DFT results

## (111) slab in vacuum with 5 cation layers cleaved from bulk cubic HfO2 (space group P-43m), at -3% biaxial strain, bare, held to its symmetry
LDA on r2SCAN+rVV10 geometries results
remark: not checked against measurements
E_rel of the parent bulk at equal strain (ref. unstrained bulk m-phase, P21/c): 154.0 meV per cation

## a free-standing (110) film of 6 cation layers cut from tetragonal (P42/nmc) Hf0.5Zr0.5O2, indexed on a 3.6 × 3.6 × 5.2 Å cell, Hf and Zr in alternate planes, at -1.5% biaxial strain, bare
one-shot HSE06 on r2SCAN+rVV10 orbitals and geometries results
remark: not checked against measurements
E_rel of the parent bulk at equal strain (ref. unstrained bulk m-phase, P21/c): 146.9 meV per cation

## free-standing (100) slab of tetragonal (P42/nmc) ZrO2 with 8 cation layers, indexed on a 3.6 × 3.6 × 5.2 Å cell, at +1.5% biaxial strain, bare
r2SCAN on r2SCAN+rVV10 geometries results
remark: not checked against measurements
E_rel of the parent bulk at equal strain (ref. unstrained bulk m-phase, P21/c): 87.0 meV per cation